Compound; Space group; Case; Theory; r_min(Ti–N), charge state q = -3 [Å]
Si2CN4; Aea2; interstitial Ti; r²SCAN; 2.02